DFT results

* Si(100)-(2×1):H with one H on each dimer atom, etch step (*Si)2(*SiH)SiF + H2O(g) → (*Si)2SiF(OH) + *SiH2 (H2O breaking the Si-Si dimer bond), 1.18 nm² slab cell: rev-vdW-DF2//r2SCAN+rVV10 (remark: r2SCAN+rVV10 missed its lab check on barriers) reaction barrier with respect to the adsorbed reactant 1.05 eV, energy of the TS referenced to the separated reactants 0.81 eV, reverse activation energy 1.82 eV, overall activation energy, taken as the largest climb from any state to a later one 1.05 eV
* clean (001) surface of GaAs in the β2(2×4) structure, reaction PH3(g) → PH2* + H* (dissociative adsorption) at the two atoms of one dimer (bare As and bare As), outermost-layer dimer, 2.55 nm² slab cell: HSE06-D3(BJ)//r2SCAN+rVV10 (remark: r2SCAN+rVV10 missed its lab check on barriers) activation energy with respect to the adsorbed reactant 1.63 eV, apparent barrier referenced to separated reactants 0.70 eV, reverse barrier from an intermediate 1.18 eV
* clean Si-terminated Ge(001)-(2×1), reaction SiH4(g) → SiH3* + H* (dissociative adsorption) at the two atoms of one dimer (bare Si and bare Si), in-plane supercell area 2.56 nm²: HSE06-D3(BJ)//r2SCAN+rVV10 (remark: r2SCAN+rVV10 missed its lab check on barriers) activation energy with respect to the adsorbed reactant 0.21 eV, apparent barrier referenced to separated reactants -0.25 eV, reverse activation energy 2.02 eV, overall reaction barrier, maximum energy rise from any state to a subsequent state 0.21 eV
* a-Al<sub>2</sub>O<sub>3</sub> with a surface OH coverage of 7.2 per nm², reaction SiMe3Cl → SiC3H9* + Cl* (SiMe3Cl = chlorotrimethylsilane), in-plane cell area 1.11 nm²: r2SCAN+rVV10 (remark: this method missed its lab check on barriers; one patch of a glass that a learned potential made; the slab has a lower form) energy barrier with respect to the adsorbed state 0.72 eV, transition-state energy referenced to the reactants at infinite separation 0.02 eV
* bare (100) face of TiN, reaction [C5H7O2]* + TiCl4 → Cl* + [C5H7O2]TiCl3* at a full inhibitor layer of acetylacetone (enol) (bound by Hacac → C5H7O2* + ½ H2; 3.4 per nm²), less one molecule per cell,, in-plane cell area 1.78 nm²: optB88-vdW//r2SCAN+rVV10 (remark: not checked against measurements; from a constrained structure, not a true saddle; the adsorbed precursor is ionized, so this holds only at about one per cell) energy barrier with respect to the adsorbed state 0.26 eV
* W(110) (clean surface), reaction [C2H5S]* + MoCl5 → Cl* + [C2H5S]MoCl4 at a full inhibitor layer of ethanethiol (bound by EtSH → C2H5S* + ½ H2; 6.1 per nm²), in-plane cell area 1.48 nm²: r2SCAN+rVV10 (remark: not checked against measurements; the adsorbed precursor is ionized, so this holds only at about one per cell) energy barrier with respect to the adsorbed state 1.82 eV
* AlN(0001), with NH2 on three in four of the top Al atoms and NH3 on the rest, reaction N-H* + MoCp2H2 → N-MoH2(C5H5)* + CpH (MoCp2H2 = bis(cyclopentadienyl)dihydridomolybdenum), 1.00 nm² cell: optB88-vdW//r2SCAN+rVV10 (remark: r2SCAN+rVV10 missed its lab check on barriers; the polar slab has an unscreened field) energy barrier with respect to the adsorbed state 3.07 eV, transition-state energy referenced to the reactants at infinite separation 2.27 eV
* 4H-SiC(0001) with bilayer steps and an adsorbed H layer, reaction H(g) + H* → H2(g) (abstraction by a radical) at a surface C atom at a step's edge, in-plane supercell area 2.62 nm²: HSE06-D3(BJ)//r2SCAN+rVV10 (remark: r2SCAN+rVV10 missed its lab check on barriers) activation energy with respect to the adsorbed reactant 0.30 eV, apparent barrier referenced to separated reactants 0.26 eV, reverse barrier from the adsorbed products 0.38 eV, energetic span of the reaction path, desorption included (largest rise from any state to a later one) 0.30 eV